Relaxed structures from a DFT study of the reaction OH* + MeOH → OMe* + H2O (surface group's replacement) on hydroxylated bixbyite Y2O3(111), with 3.1 bridging OH per nm²

They can include metastable forms, forms that only their symmetry keeps from distorting, and reference structures, such as a clean host or a free molecule. Many lattices were held, and may come from another functional. Learned potentials proposed many of the starting structures, and made any amorphous part.

A slab (1 C, 16 H, 79 O and 48 Y atoms), relaxed in r2SCAN+rVV10 with the first 49 atoms held:
144
Lattice="14.9658 0 0 -7.4829 12.9608 0 0 0 25" pbc="T T F"
H -1.825 3.313 6.002
H 5.525 9.718 6.001
H -3.696 12.884 6
H 0.259 6.599 6.153
H -1.896 9.438 6.152
H 1.63 9.884 6.155
O -1.912 3.443 6.949
O 5.454 9.578 6.948
O -3.539 12.894 6.947
O 0.044 6.606 7.089
O -1.782 9.615 7.089
O 1.737 9.692 7.09
O 3.625 6.319 7.573
O -3.821 6.657 7.573
O 0.195 12.936 7.573
O 10.947 0.073 7.771
O 9.253 3.142 7.771
O 2.074 3.438 7.77
O 5.58 3.372 7.772
O 7.615 6.438 7.772
O 9.425 9.44 7.77
Y -1.958 5.546 8.085
Y 3.656 8.487 8.086
Y -1.699 11.879 8.085
Y 3.739 2.058 8.239
Y 7.326 2.067 8.162
Y 11.31 2.204 8.24
Y 9.509 5.306 8.162
Y 5.612 5.577 8.162
Y 7.398 8.688 8.24
Y 1.765 5.472 8.426
Y -0.001 8.637 8.362
Y -3.624 8.691 8.426
Y 1.857 11.748 8.427
Y 0.221 2.395 8.503
Y -5.519 11.567 8.505
Y 5.295 11.95 8.504
O 1.839 0.818 8.775
O 13.334 1.179 8.775
O 7.274 10.954 8.776
O 5.481 0.798 9.087
O 11.531 4.343 9.086
O -0.264 4.528 9.118
O 5.435 7.81 9.087
O 3.69 10.464 9.118
O -3.429 10.92 9.118
O -1.657 7.545 9.301
O 1.773 7.75 9.302
O -0.12 10.617 9.302
O 7.573 2.324 10.309
O 5.713 5.248 10.318
O 9.172 5.418 10.321
O 11.021 1.912 10.471
O 3.643 2.459 10.475
O 7.796 8.576 10.495
O 1.989 12.138 10.647
O 0.228 2.151 10.732
O 2.041 5.163 10.652
O -4.043 8.604 10.658
O -5.736 11.692 10.732
O 5.505 12.075 10.734
Y 2.102 0.954 11.108
Y 13.093 1.335 11.103
Y 7.259 10.664 11.113
Y 5.62 1.355 11.188
Y 10.986 4.171 11.179
Y 5.852 7.424 11.194
Y -0.003 4.326 11.326
Y -3.73 10.803 11.314
Y 3.735 10.792 11.327
Y 7.492 4.326 11.375
Y 9.124 1.202 11.483
Y 3.974 4.451 11.496
Y 1.87 7.293 11.547
Y 0.217 10.923 11.543
Y 9.365 7.301 11.552
Y -2.121 7.683 11.561
O -0.242 6.497 11.942
O 1.971 9.515 11.92
O -1.755 9.891 11.922
O 4.028 0.043 11.998
O 12.929 3.456 12.003
O 5.499 9.457 12.015
O 7.177 0.053 12.184
O 11.317 6.153 12.171
O 3.948 6.712 12.196
O 5.791 3.24 12.405
O 9.274 3.367 12.389
O 7.411 6.356 12.432
O 13.182 0.843 13.341
O 1.641 1.118 13.345
O 7.633 10.977 13.355
O 0.29 4.116 13.522
O -4.086 10.699 13.478
O 3.778 11.119 13.536
O 9.529 0.799 13.584
O 3.445 4.296 13.6
O 9.583 7.834 13.72
O 1.637 7.461 13.87
O 0.184 10.634 13.873
O -1.926 7.792 13.952
Y -1.736 3.1 14.201
Y -0.21 6.231 14.177
Y 2.174 9.657 14.162
Y 5.633 9.847 14.225
Y -2.012 10.033 14.181
Y -3.875 12.926 14.2
Y -7.48 12.958 14.282
Y 3.654 6.436 14.435
Y 11.234 6.373 14.44
Y 0.074 12.887 14.426
Y 9.34 2.989 14.539
Y 11.318 0.122 14.577
Y 1.953 3.091 14.579
Y 5.454 3.335 14.558
Y 7.653 6.576 14.587
Y 9.195 9.789 14.588
O 7.331 2.161 14.938
O -2.014 5.111 14.871
O 9.342 5.174 14.905
O 4.016 8.572 14.894
O -1.964 12.168 14.875
O 5.716 5.508 14.957
O 3.81 1.978 15.107
O 11.36 2.288 15.094
O 7.305 8.69 15.117
O -0.036 2.016 15.567
O 5.751 11.896 15.565
O -5.713 12.035 15.566
O 1.86 5.219 15.708
O 2.029 11.962 15.709
O -3.755 9.61 15.974
H -0.282 2.04 16.496
H -3.794 8.252 16.518
H 5.863 11.691 16.498
H -5.593 12.236 16.498
O -3.924 7.233 16.65
H -3.624 10.297 16.636
H 1.774 5.342 16.658
H 1.959 11.823 16.658
H 9.134 7.682 17.377
H 9.643 5.981 17.463
C 9.986 7.011 17.572
H 10.329 7.176 18.6

A slab (1 C, 16 H, 79 O and 48 Y atoms), relaxed in r2SCAN+rVV10 with the first 49 atoms held:
144
Lattice="14.9658 0 0 -7.4829 12.9608 0 0 0 25" pbc="T T F"
H -1.825 3.313 6.002
H 5.525 9.718 6.001
H -3.696 12.884 6
H 0.259 6.599 6.153
H -1.896 9.438 6.152
H 1.63 9.884 6.155
O -1.912 3.443 6.949
O 5.454 9.578 6.948
O -3.539 12.894 6.947
O 0.044 6.606 7.089
O -1.782 9.615 7.089
O 1.737 9.692 7.09
O 3.625 6.319 7.573
O -3.821 6.657 7.573
O 0.195 12.936 7.573
O 10.947 0.073 7.771
O 9.253 3.142 7.771
O 2.074 3.438 7.77
O 5.58 3.372 7.772
O 7.615 6.438 7.772
O 9.425 9.44 7.77
Y -1.958 5.546 8.085
Y 3.656 8.487 8.086
Y -1.699 11.879 8.085
Y 3.739 2.058 8.239
Y 7.326 2.067 8.162
Y 11.31 2.204 8.24
Y 9.509 5.306 8.162
Y 5.612 5.577 8.162
Y 7.398 8.688 8.24
Y 1.765 5.472 8.426
Y -0.001 8.637 8.362
Y -3.624 8.691 8.426
Y 1.857 11.748 8.427
Y 0.221 2.395 8.503
Y -5.519 11.567 8.505
Y 5.295 11.95 8.504
O 1.839 0.818 8.775
O 13.334 1.179 8.775
O 7.274 10.954 8.776
O 5.481 0.798 9.087
O 11.531 4.343 9.086
O -0.264 4.528 9.118
O 5.435 7.81 9.087
O 3.69 10.464 9.118
O -3.429 10.92 9.118
O -1.657 7.545 9.301
O 1.773 7.75 9.302
O -0.12 10.617 9.302
O 7.567 2.317 10.307
O 5.689 5.239 10.31
O 9.162 5.386 10.303
O 11.029 1.927 10.476
O 3.636 2.439 10.485
O 7.773 8.58 10.476
O -4.046 8.61 10.647
O 2.005 12.157 10.639
O 0.231 2.151 10.741
O 2.033 5.159 10.652
O -5.731 11.676 10.746
O 5.511 12.082 10.738
Y 2.1 0.941 11.12
Y 13.095 1.343 11.116
Y 7.254 10.66 11.115
Y 5.615 1.337 11.194
Y 10.989 4.189 11.187
Y 5.824 7.419 11.192
Y -0.003 4.326 11.334
Y -3.735 10.778 11.347
Y 3.742 10.803 11.327
Y 7.473 4.314 11.363
Y 9.134 1.225 11.481
Y 3.963 4.439 11.494
Y 1.862 7.293 11.544
Y 9.332 7.29 11.472
Y -2.124 7.695 11.546
Y 0.248 10.951 11.516
O -0.252 6.497 11.933
O 1.988 9.514 11.907
O -1.719 9.91 11.871
O 4.024 0.005 12.025
O 12.928 3.47 12.014
O 5.49 9.458 12.014
O 7.198 0.075 12.179
O 11.3 6.183 12.182
O 3.929 6.703 12.197
O 5.778 3.223 12.401
O 9.271 3.396 12.392
O 7.371 6.327 12.392
O 13.192 0.867 13.358
O 1.644 1.1 13.361
O 7.62 10.973 13.36
O 3.778 11.136 13.54
O 9.555 0.846 13.578
O 0.265 4.141 13.551
O 3.429 4.281 13.593
O 9.455 7.845 13.554
O -4.001 10.608 13.611
O 0.261 10.701 13.829
O 1.614 7.467 13.872
O -1.924 7.836 13.897
Y 2.192 9.653 14.148
Y -1.843 10.074 14.142
Y -1.759 3.155 14.223
Y -0.253 6.264 14.165
Y 5.619 9.855 14.222
Y -3.863 12.896 14.235
Y -7.481 12.955 14.3
Y 3.637 6.422 14.44
Y 11.174 6.547 14.423
Y 0.117 12.948 14.424
Y 9.362 3.055 14.546
Y 7.618 6.567 14.545
Y 11.325 0.151 14.586
Y 1.946 3.086 14.589
Y 5.442 3.325 14.555
Y 9.145 9.703 14.575
O 7.357 2.213 14.933
O -2.096 5.193 14.87
O 9.358 5.255 14.926
O 5.692 5.495 14.939
O 4.011 8.564 14.882
O -1.913 12.216 14.865
O 3.801 1.965 15.116
O 11.361 2.316 15.114
O 7.259 8.662 15.109
O -0.048 2.027 15.576
O 5.748 11.898 15.575
O -5.696 11.963 15.581
O 1.913 5.2 15.73
O 2.031 12.038 15.725
O -4.411 8.35 16.044
H -3.134 9.071 16.373
H -0.286 2.044 16.507
O -2.232 9.575 16.455
H 5.85 11.69 16.509
H -5.61 12.168 16.517
H 1.825 5.335 16.678
H 1.961 11.895 16.674
H -2.409 10.428 16.867
C 10.044 7.874 17.28
H 8.948 7.974 17.325
H 10.281 6.811 17.437
H -4.501 8.434 18.129

A slab (1 C, 16 H, 79 O and 48 Y atoms), relaxed in r2SCAN+rVV10 with the first 49 atoms held:
144
Lattice="14.9658 0 0 -7.4829 12.9608 0 0 0 25" pbc="T T F"
H -1.825 3.313 6.002
H 5.525 9.718 6.001
H -3.696 12.884 6
H 0.259 6.599 6.153
H -1.896 9.438 6.152
H 1.63 9.884 6.155
O -1.912 3.443 6.949
O 5.454 9.577 6.948
O -3.539 12.894 6.947
O 0.044 6.606 7.089
O -1.782 9.615 7.089
O 1.737 9.692 7.09
O 3.625 6.319 7.573
O -3.821 6.657 7.573
O 0.195 12.936 7.573
O 10.947 0.073 7.771
O 9.253 3.141 7.771
O 2.074 3.438 7.77
O 5.58 3.372 7.772
O 7.615 6.438 7.772
O 9.425 9.44 7.77
Y -1.958 5.545 8.085
Y 3.656 8.487 8.086
Y -1.699 11.879 8.085
Y 3.739 2.058 8.239
Y 7.326 2.067 8.162
Y 11.31 2.204 8.24
Y 9.509 5.306 8.162
Y 5.612 5.577 8.162
Y 7.398 8.688 8.24
Y 1.765 5.472 8.427
Y -0.001 8.637 8.361
Y -3.624 8.691 8.426
Y 1.857 11.748 8.427
Y 0.221 2.395 8.503
Y -5.519 11.567 8.505
Y 5.295 11.95 8.504
O 1.839 0.818 8.775
O 13.335 1.179 8.775
O 7.274 10.954 8.776
O 5.481 0.798 9.087
O 11.531 4.343 9.086
O -0.263 4.528 9.118
O 5.435 7.81 9.087
O 3.69 10.464 9.118
O -3.429 10.92 9.118
O -1.657 7.545 9.301
O 1.773 7.75 9.302
O -0.12 10.617 9.302
O 7.567 2.318 10.307
O 5.689 5.239 10.31
O 9.161 5.387 10.303
O 11.03 1.927 10.475
O 3.636 2.439 10.484
O 7.772 8.58 10.476
O -4.046 8.612 10.648
O 2.006 12.156 10.639
O 0.23 2.151 10.741
O 2.033 5.159 10.653
O -5.732 11.676 10.746
O 5.511 12.082 10.738
Y 2.099 0.941 11.119
Y 13.096 1.343 11.116
Y 7.254 10.66 11.116
Y 5.615 1.335 11.193
Y 10.989 4.189 11.185
Y 5.824 7.419 11.192
Y -0.004 4.327 11.334
Y -3.735 10.779 11.349
Y 3.742 10.803 11.327
Y 7.473 4.314 11.363
Y 9.135 1.225 11.478
Y 3.963 4.438 11.494
Y 1.863 7.292 11.543
Y 9.331 7.291 11.471
Y -2.124 7.699 11.548
Y 0.247 10.95 11.517
O -0.252 6.499 11.932
O 1.988 9.513 11.908
O -1.719 9.914 11.878
O 4.022 0.005 12.023
O 12.928 3.47 12.013
O 5.49 9.458 12.015
O 7.202 0.075 12.174
O 11.299 6.182 12.176
O 3.93 6.703 12.197
O 5.778 3.222 12.401
O 9.272 3.398 12.392
O 7.371 6.327 12.392
O 13.192 0.866 13.356
O 1.642 1.102 13.359
O 7.622 10.97 13.362
O 3.777 11.134 13.542
O 9.559 0.847 13.574
O 0.265 4.143 13.551
O 3.429 4.28 13.592
O 9.454 7.844 13.555
O -4.001 10.608 13.617
O 0.263 10.7 13.836
O 1.615 7.465 13.872
O -1.929 7.836 13.893
Y 2.193 9.647 14.147
Y -1.757 3.153 14.221
Y -0.256 6.266 14.164
Y 5.62 9.854 14.223
Y -1.844 10.08 14.153
Y -3.865 12.897 14.233
Y -7.48 12.954 14.299
Y 3.638 6.42 14.44
Y 11.175 6.541 14.417
Y 0.12 12.952 14.418
Y 9.365 3.055 14.546
Y 7.617 6.567 14.543
Y 11.326 0.152 14.584
Y 1.945 3.085 14.588
Y 5.442 3.323 14.555
Y 9.147 9.701 14.583
O -1.909 12.226 14.835
O 7.36 2.215 14.934
O -2.095 5.19 14.867
O 9.357 5.254 14.93
O 5.692 5.492 14.937
O 4.012 8.563 14.884
O 3.799 1.965 15.12
O 11.363 2.316 15.115
O 7.259 8.661 15.111
O -0.047 2.026 15.575
O 5.748 11.898 15.575
O -5.7 11.967 15.581
O 1.916 5.198 15.733
O 2.031 12.056 15.736
O -4.373 8.346 16.035
H -3.02 8.974 16.392
H -0.284 2.041 16.507
O -2.128 9.478 16.46
H 5.85 11.691 16.509
H -5.605 12.169 16.517
H 1.828 5.33 16.681
H 1.973 11.922 16.686
H 10.208 8.013 16.852
H -3.002 11.152 17.358
C -2.212 10.41 17.531
H -1.264 10.946 17.593
H -2.394 9.891 18.478

A slab (1 C, 16 H, 79 O and 48 Y atoms), relaxed in r2SCAN+rVV10 with the first 49 atoms held:
144
Lattice="14.9658 0 0 -7.4829 12.9608 0 0 0 25" pbc="T T F"
H -1.825 3.313 6.002
H 5.525 9.718 6.001
H -3.696 12.884 6
H 0.259 6.599 6.153
H -1.896 9.438 6.152
H 1.63 9.884 6.155
O -1.912 3.443 6.949
O 5.454 9.577 6.948
O -3.539 12.894 6.947
O 0.044 6.606 7.089
O -1.782 9.615 7.089
O 1.737 9.692 7.09
O 3.625 6.319 7.573
O -3.821 6.657 7.573
O 0.195 12.936 7.573
O 10.947 0.073 7.771
O 9.253 3.141 7.771
O 2.074 3.438 7.77
O 5.58 3.372 7.772
O 7.615 6.438 7.772
O 9.425 9.44 7.77
Y -1.958 5.545 8.085
Y 3.656 8.487 8.086
Y -1.699 11.879 8.085
Y 3.739 2.058 8.239
Y 7.326 2.067 8.162
Y 11.31 2.204 8.24
Y 9.509 5.306 8.162
Y 5.612 5.577 8.162
Y 7.398 8.688 8.24
Y 1.765 5.472 8.427
Y -0.001 8.637 8.361
Y -3.624 8.691 8.426
Y 1.857 11.748 8.427
Y 0.221 2.395 8.503
Y -5.519 11.567 8.505
Y 5.295 11.95 8.504
O 1.839 0.818 8.775
O 13.335 1.179 8.775
O 7.274 10.954 8.776
O 5.481 0.798 9.087
O 11.531 4.343 9.086
O -0.263 4.528 9.118
O 5.435 7.81 9.087
O 3.69 10.464 9.118
O -3.429 10.92 9.118
O -1.657 7.545 9.301
O 1.773 7.75 9.302
O -0.12 10.617 9.302
O 7.574 2.317 10.311
O 5.706 5.242 10.312
O 9.175 5.407 10.317
O 11.022 1.927 10.481
O 3.641 2.449 10.48
O 7.788 8.577 10.49
O 2.049 5.156 10.644
O 1.989 12.148 10.647
O 0.228 2.145 10.734
O -4.04 8.603 10.653
O -5.737 11.686 10.735
O 5.506 12.081 10.737
Y 2.101 0.946 11.113
Y 13.091 1.341 11.113
Y 7.255 10.662 11.117
Y 5.617 1.345 11.192
Y 10.994 4.198 11.196
Y 5.844 7.422 11.191
Y 0.006 4.319 11.321
Y -3.736 10.794 11.322
Y 3.733 10.801 11.327
Y 7.483 4.321 11.365
Y 9.129 1.212 11.488
Y 3.973 4.443 11.496
Y 1.88 7.293 11.535
Y 9.356 7.291 11.526
Y -2.098 7.682 11.54
Y 0.216 10.929 11.545
O -0.218 6.483 11.91
O 1.972 9.519 11.913
O -1.756 9.902 11.922
O 4.025 0.03 12.009
O 12.93 3.469 12.005
O 5.489 9.458 12.014
O 7.182 0.057 12.19
O 11.325 6.192 12.21
O 3.949 6.704 12.194
O 5.787 3.232 12.404
O 9.273 3.397 12.405
O 7.387 6.332 12.414
O 13.177 0.866 13.355
O 1.638 1.106 13.353
O 7.62 10.98 13.355
O 0.276 4.104 13.524
O -4.073 10.672 13.513
O 3.771 11.135 13.538
O 9.53 0.823 13.592
O 3.429 4.287 13.597
O 9.486 7.802 13.653
O 1.645 7.465 13.853
O -1.812 7.799 13.87
O 0.192 10.639 13.873
Y -1.764 3.151 14.209
Y -0.182 6.221 14.154
Y 2.174 9.655 14.153
Y 5.624 9.859 14.223
Y -2.003 10.02 14.185
Y -3.878 12.907 14.216
Y 7.479 12.957 14.294
Y 3.647 6.434 14.43
Y 0.075 12.891 14.432
Y 9.332 3.007 14.546
Y -3.659 6.653 14.487
Y 11.316 0.142 14.586
Y 1.944 3.078 14.581
Y 5.442 3.327 14.557
Y 7.608 6.581 14.568
Y 9.186 9.735 14.586
O 7.327 2.167 14.935
O -2.042 5.188 14.869
O 5.687 5.499 14.946
O 4.012 8.572 14.887
O -1.961 12.153 14.874
O 9.287 5.197 15.034
O 3.802 1.968 15.11
O 11.349 2.315 15.118
O 7.28 8.685 15.113
O -0.056 2.033 15.568
O -3.774 8.923 15.64
O 5.741 11.903 15.572
O -5.708 11.988 15.569
O 1.836 5.224 15.695
O 2.023 11.999 15.72
H 9.968 5.664 16.277
H -0.29 2.039 16.501
H 5.852 11.692 16.504
H -5.564 12.166 16.503
H 1.754 5.347 16.646
H -3.737 8.65 16.562
H 1.954 11.856 16.669
O 10.661 6.213 16.832
H 11.715 4.454 17.192
C 11.338 5.335 17.723
H -2.778 5.867 18.16
H 10.67 5.021 18.534

A slab (1 C, 16 H, 79 O and 48 Y atoms), relaxed in r2SCAN+rVV10 with the first 49 atoms held:
144
Lattice="14.9658 0 0 -7.4829 12.9608 0 0 0 25" pbc="T T F"
H -1.825 3.313 6.002
H 5.525 9.718 6.001
H -3.696 12.884 6
H 0.259 6.599 6.153
H -1.896 9.438 6.152
H 1.63 9.884 6.155
O -1.912 3.443 6.949
O 5.454 9.577 6.948
O -3.539 12.894 6.947
O 0.044 6.606 7.089
O -1.782 9.615 7.089
O 1.737 9.692 7.09
O 3.625 6.319 7.573
O -3.821 6.657 7.573
O 0.195 12.936 7.573
O 10.947 0.073 7.771
O 9.253 3.141 7.771
O 2.074 3.438 7.77
O 5.58 3.372 7.772
O 7.615 6.438 7.772
O 9.425 9.44 7.77
Y -1.958 5.545 8.085
Y 3.656 8.487 8.086
Y -1.699 11.879 8.085
Y 3.739 2.058 8.239
Y 7.326 2.067 8.162
Y 11.31 2.204 8.24
Y 9.509 5.306 8.162
Y 5.612 5.577 8.162
Y 7.398 8.688 8.24
Y 1.765 5.472 8.427
Y -0.001 8.637 8.361
Y -3.624 8.691 8.426
Y 1.857 11.748 8.427
Y 0.221 2.395 8.503
Y -5.519 11.567 8.505
Y 5.295 11.95 8.504
O 1.839 0.818 8.775
O 13.335 1.179 8.775
O 7.274 10.954 8.776
O 5.481 0.798 9.087
O 11.531 4.343 9.086
O -0.263 4.528 9.118
O 5.435 7.81 9.087
O 3.69 10.464 9.118
O -3.429 10.92 9.118
O -1.657 7.545 9.301
O 1.773 7.75 9.302
O -0.12 10.617 9.302
O 7.571 2.316 10.308
O 5.701 5.237 10.308
O 9.17 5.395 10.308
O 11.026 1.927 10.478
O 3.64 2.442 10.482
O 7.782 8.582 10.479
O 2.042 5.153 10.649
O -4.034 8.607 10.65
O 1.996 12.152 10.645
O 0.229 2.149 10.739
O -5.735 11.682 10.74
O 5.506 12.081 10.739
Y 2.099 0.946 11.117
Y 13.095 1.342 11.116
Y 7.252 10.663 11.119
Y 5.617 1.34 11.192
Y 10.99 4.187 11.187
Y 5.838 7.419 11.19
Y -0.003 4.329 11.332
Y -3.741 10.789 11.331
Y 3.735 10.799 11.333
Y 7.48 4.317 11.364
Y 9.13 1.219 11.486
Y 3.971 4.438 11.494
Y 1.877 7.287 11.536
Y 9.342 7.295 11.483
Y 0.236 10.943 11.534
Y -2.099 7.682 11.55
O -0.23 6.492 11.94
O 1.974 9.516 11.912
O -1.741 9.909 11.918
O 4.026 0.019 12.017
O 12.927 3.471 12.013
O 5.49 9.457 12.016
O 7.189 0.067 12.19
O 11.314 6.185 12.187
O 3.955 6.694 12.186
O 5.785 3.226 12.401
O 9.273 3.396 12.398
O 7.384 6.33 12.397
O 13.186 0.865 13.356
O 1.647 1.1 13.361
O 7.621 10.977 13.358
O 0.279 4.103 13.539
O 3.761 11.123 13.549
O 9.541 0.838 13.583
O 3.435 4.279 13.598
O 9.469 7.834 13.581
O -4.034 10.656 13.554
O 1.675 7.443 13.821
O -1.888 7.828 13.899
O 0.218 10.672 13.85
Y -1.937 10.067 14.148
Y -1.761 3.155 14.22
Y -0.143 6.212 14.216
Y 2.168 9.629 14.157
Y 5.622 9.854 14.226
Y -3.872 12.905 14.227
Y 7.481 12.953 14.298
Y 3.66 6.428 14.421
Y -3.779 6.545 14.418
Y 0.101 12.923 14.435
Y 11.316 0.146 14.583
Y 9.356 3.046 14.55
Y 1.951 3.071 14.586
Y 5.449 3.325 14.555
Y 7.631 6.572 14.551
Y 9.181 9.713 14.586
O 7.35 2.198 14.937
O -2.066 5.197 14.882
O 9.375 5.255 14.937
O 5.709 5.491 14.938
O 4.015 8.564 14.89
O -1.939 12.17 14.885
O 3.809 1.964 15.119
O 11.357 2.315 15.11
O 7.279 8.671 15.109
H -1.4 7.861 15.39
O -0.049 2.028 15.576
O 5.744 11.899 15.573
O -5.698 11.976 15.575
O 1.842 5.221 15.686
O 2.019 12.064 15.736
O -3.984 8.634 15.759
O -0.664 7.827 16.101
H -0.286 2.034 16.509
H 5.846 11.693 16.507
H -5.576 12.173 16.509
H 1.743 5.39 16.628
H -3.879 8.644 16.715
H 1.954 11.93 16.685
H -1.756 6.454 17.227
C -1.173 7.374 17.353
H -1.794 8.144 17.826
H -0.323 7.171 18.008

A slab (1 C, 16 H, 79 O and 48 Y atoms), relaxed in r2SCAN+rVV10 with the first 49 atoms held:
144
Lattice="14.9658 0 0 -7.4829 12.9608 0 0 0 25" pbc="T T F"
H -1.825 3.313 6.002
H 5.525 9.718 6.001
H -3.696 12.884 6
H 0.259 6.599 6.153
H -1.896 9.438 6.152
H 1.63 9.884 6.155
O -1.912 3.443 6.949
O 5.454 9.578 6.948
O -3.539 12.894 6.947
O 0.044 6.606 7.089
O -1.782 9.615 7.089
O 1.737 9.692 7.09
O 3.625 6.319 7.573
O -3.821 6.657 7.573
O 0.195 12.936 7.573
O 10.947 0.073 7.771
O 9.253 3.142 7.771
O 2.074 3.438 7.77
O 5.58 3.372 7.772
O 7.615 6.438 7.772
O 9.425 9.44 7.77
Y -1.958 5.546 8.085
Y 3.656 8.487 8.086
Y -1.699 11.879 8.085
Y 3.739 2.058 8.239
Y 7.326 2.067 8.162
Y 11.31 2.204 8.24
Y 9.509 5.306 8.162
Y 5.612 5.577 8.162
Y 7.398 8.688 8.24
Y 1.765 5.472 8.426
Y -0.001 8.637 8.362
Y -3.624 8.691 8.426
Y 1.857 11.748 8.427
Y 0.221 2.395 8.503
Y -5.519 11.567 8.505
Y 5.295 11.95 8.504
O 1.839 0.818 8.775
O 13.334 1.179 8.775
O 7.274 10.954 8.776
O 5.481 0.798 9.087
O 11.531 4.343 9.086
O -0.264 4.528 9.118
O 5.435 7.81 9.087
O 3.69 10.464 9.118
O -3.429 10.92 9.118
O -1.657 7.545 9.301
O 1.773 7.75 9.302
O -0.12 10.617 9.302
O 7.567 2.319 10.306
O 5.69 5.239 10.31
O 9.161 5.387 10.303
O 11.03 1.927 10.474
O 3.637 2.439 10.484
O 7.772 8.58 10.475
O -4.046 8.612 10.648
O 2.006 12.156 10.638
O 0.231 2.151 10.741
O 2.033 5.158 10.652
O -5.732 11.676 10.746
O 5.511 12.081 10.738
Y 2.1 0.941 11.119
Y 13.096 1.343 11.115
Y 7.254 10.66 11.116
Y 5.615 1.335 11.194
Y 10.99 4.189 11.185
Y 5.823 7.418 11.191
Y -0.004 4.327 11.334
Y 3.741 10.803 11.327
Y 7.473 4.314 11.363
Y -3.736 10.779 11.35
Y 9.136 1.225 11.476
Y 3.964 4.437 11.492
Y 1.863 7.291 11.543
Y 9.331 7.291 11.47
Y -2.125 7.7 11.548
Y 0.246 10.949 11.518
O -0.253 6.5 11.932
O 1.987 9.512 11.907
O -1.72 9.914 11.881
O 4.021 0.006 12.023
O 12.928 3.469 12.014
O 5.489 9.458 12.014
O 7.203 0.075 12.172
O 11.301 6.182 12.176
O 3.93 6.702 12.196
O 5.779 3.222 12.401
O 9.272 3.398 12.392
O 7.371 6.327 12.392
O 13.193 0.865 13.356
O 1.642 1.102 13.359
O 7.622 10.969 13.362
O 3.776 11.133 13.542
O 9.561 0.848 13.571
O 0.265 4.143 13.551
O 3.43 4.278 13.591
O 9.454 7.845 13.553
O -4.004 10.609 13.617
O 0.262 10.699 13.837
O 1.614 7.463 13.872
O -1.929 7.838 13.9
Y 2.191 9.647 14.146
Y -1.756 3.152 14.221
Y -0.257 6.266 14.163
Y 5.619 9.853 14.222
Y -1.847 10.082 14.158
Y -3.867 12.897 14.234
Y -7.48 12.953 14.3
Y 3.638 6.418 14.439
Y 11.173 6.537 14.417
Y 0.124 12.953 14.415
Y 9.366 3.054 14.545
Y 7.616 6.566 14.543
Y 11.327 0.152 14.584
Y 1.946 3.086 14.589
Y 5.442 3.321 14.555
Y 9.144 9.699 14.583
O -1.906 12.234 14.833
O 7.361 2.215 14.934
O -2.096 5.189 14.864
O 9.356 5.253 14.93
O 5.693 5.49 14.938
O 4.011 8.561 14.881
O 3.799 1.964 15.122
O 11.364 2.315 15.116
O 7.256 8.659 15.11
O -0.047 2.026 15.575
O 5.748 11.897 15.574
O -5.701 11.966 15.582
O 1.921 5.196 15.734
O 2.031 12.057 15.732
O -4.397 8.32 16.041
H -3.071 8.975 16.39
H -0.284 2.04 16.507
O -2.215 9.539 16.459
H 5.849 11.69 16.508
H -5.597 12.172 16.516
H 1.837 5.328 16.683
H 1.96 11.92 16.681
H 10.186 7.98 16.856
H -1.951 11.428 17.23
C -2.371 10.466 17.531
H -3.435 10.609 17.759
H -1.868 10.096 18.431
